Simulation summary

AlGa3O6 (space group Cm, No. 8), neutral Al vacancy defect (VAl), supercell of 40 atoms; r2SCAN; total spin magnetic moment of the cell 3 Bohr magnetons; max. atomic spin moment ms 0.590 Bohr magnetons
rutile titanium dioxide, N substitutional on O (NO), 1 out of 16; PBEsol; total spin magnetic moment of the cell 1 Bohr magnetons
Ge3Si3N8 (space group R3, No. 146), Sb substitutional on Ge (SbGe), 1 out of 6; LDA (remark: doubtful); total spin magnetic moment of the cell 0.185 Bohr magnetons; max. atomic spin moment ms 0.035 Bohr magnetons
BST50 (space group Cm, No. 8), neutral Ti vacancy defect (VTi) (site 2 of 2), supercell of 30 atoms; LDA; total spin magnetic moment of the cell 3.981 Bohr magnetons; max. atomic spin moment ms 0.559 Bohr magnetons
Al4GaP3As2 (space group Cm, No. 8), neutral As vacancy defect (VAs) (next to 1 Al and 3 Ga), supercell of 30 atoms; PBEsol (remark: doubtful); total spin magnetic moment of the cell 0.499 Bohr magnetons; max. atomic spin moment ms 0.058 Bohr magnetons
SnPbI4 (space group R-3m, No. 166), Te substitutional on I (TeI) (next to 3 Pb), 6.25% Te doping; r2SCAN+rVV10 (remark: doubtful: the moment doesn't fit the electron count, so bands are partly filled on this k-mesh); total spin magnetic moment of the cell 0.865 Bohr magnetons; max. atomic spin moment ms 0.219 Bohr magnetons
NbTaLu2O8 (space group P2, No. 3), neutral Nb-on-Lu antisite (NbLu) (site 2 of 2), supercell of 24 atoms; PBEsol; total spin magnetic moment of the cell 2 Bohr magnetons; max. atomic spin moment ms 1.640 Bohr magnetons
In4Se3S (space group P3m1, No. 156), Si substitutional on In (SiIn) (site 4 of 4), 1 out of 16; PBE+D3(BJ) (remark: doubtful: the moment doesn't fit the electron count, so bands are partly filled on this k-mesh); total spin magnetic moment of the cell 0.779 Bohr magnetons; max. atomic spin moment ms 0.051 Bohr magnetons